Simulation summary

Compound & Space group & Functional & Result \\
\hline
Be2Zn2S3Se & Pm & HSE06 & computed smallest direct gap 3.743 eV \\
CdSc3Ag2 & P4/mmm & LDA+SOC & density of states within about 0.2 eV of the Fermi level 0.948 states/eV per atom \\
La2PtCuC & P4/mmm & HSE06 & lowest optical phonon at the zone centre (negative if imaginary) 39.66 cm⁻¹ \\
Mg2GeSi & Amm2 & r2SCAN-L & density of states within about 0.2 eV of the Fermi level 0.331 states/eV per atom \\